| formula | symmetry | theory | volume [Å³/atom] |
|---|---|---|---|
| FeCa6N5 | C2, No. 5 | r2SCAN | 16.6 |